Calculated properties

When Al4As3B2N2P in P1 is calculated with HSE06, the strong-absorption edge at α = 10 × 10⁴ cm⁻¹ is 3.193 eV, the R at 589 nm is 25.48 %, the 589 nm refractive index is 3.038, the Im(ñ) at 589 nm is 0.038, the 193 nm refractive index is 2.741 and the Im(ñ) at 193 nm is 2.629.
We ran rVV10 on ZrTiSe4 in P2/m (-2% biaxial strain in the (001) plane) and found that its density of states within about 0.2 eV of the Fermi energy is 0.226 states/eV per atom, its elastic strain energy is 5.138 meV per atom and its average of the two in-plane principal stresses (tension taken as positive) is -1.799 GPa.
We ran MS0 on C6H6Se4 in P2_1 and found that its calculated minimum direct energy gap is 1.250 eV.
When Al2S4Te in C2/m is calculated with SevenNet-l3i5+D3(BJ) (machine-learned potential) (remark: doubtful: it relaxed to a cell whose proportions differ from the given one's by over 8%), the mean atomic volume is 22 Å3/atom.
When CaO6Pb2Ti in F-43m is calculated with PBEsol, the mean atomic volume is 13 Å3/atom.
When ramsdellite TiO2 in Pnma (+3% uniaxial strain along [010]) is calculated with HSE06, the longest Ti–X distance (X = first-shell neighbor) is 2.031 angstrom and the strain averaged over the two transverse directions is -0.642 %.
We ran r²SCAN on Ir8Ni3 in C2/m (at 7.5 GPa) and found that its mean atomic volume is 13 Å3/atom.
We ran evGW@r2SCAN on Mg2Rb4SiSn in Amm2 (same cell size and shape as Cs4Mg2SnSi) and found that its calculated minimum direct energy gap is 0.667 eV.
When In4S4Se in C2/m is calculated with r²SCAN, the ΔH_f is -0.6 eV atom⁻¹.
When B5PAs4 in R3m is calculated with PBEsol, the hole effective mass (harmonic mean over directions) is 0.242 m_0.
We ran r²SCAN on pyrite LiO2 (at 2.5 GPa) and found that its density of states within about 0.4 eV of the Fermi energy is 1.183 states/eV per atom.
When Ag3Au2 in I4/mmm is calculated with EAM (force field), the Debye temperature (elastic) is 201.9 K.